Q: What does r2SCAN give for FeGa15Si16O48 in P31m, #157?
A: The calculated bandgap is 1.34 eV.